Simulation summary

* m-ZrO2, Ni-for-Zr substitution, q = -1, S = 1/2, approximately C1 symmetry: r2SCAN on HSE06 geometries total nickel spin population 0.96 electrons, total oxygen spin population 0.02 electrons, total zirconium spin population 0.02 electrons